Computed values

crystal; theory; remark; distance to the nearest Ta atom (at the easiest hop's saddle) [Å]; height above the clean surface's outermost atom (at the easiest hop's saddle) [Å]; Bader charge (at the easiest hop's saddle) [e]; magnitude of its Hirshfeld spin moment (at the easiest hop's saddle) [μB]
single Co adatom on Ta-substituted Cu(100) (Ta in 1/4 of the top layer); r²SCAN+rVV10; the added element's arrangement is assumed; 2.26; 1.67; -0.09; 1.81